Task: estimate the HSE06 result for Zn_In-Hf_In in bixbyite indium sesquioxide (Ia-3) (charge +1, spin 1/2, on the In site with 6 O at a mean 2.19 Å and the In site with 6 O at a mean 2.19 Å, about C1 symmetry, nucleus: In with 6 O at 2.12 to 2.26 Å, 2.26 Å from the atom with the most spin) (remark: a lower, rearranged state exists).
Answer: ¹¹⁵In nuclear quadrupole coupling constant 167 MHz, asymmetry of the EFG tensor 0.60, integrated spin magnetization in the atom's Voronoi volume -0.004 electrons, s-orbital spin population in the atom's PAW sphere -0.003 electrons, p-projected spin magnetization within the atom's PAW sphere -0.003 electrons and d contribution to the site's PAW-sphere spin magnetisation 0.001 electrons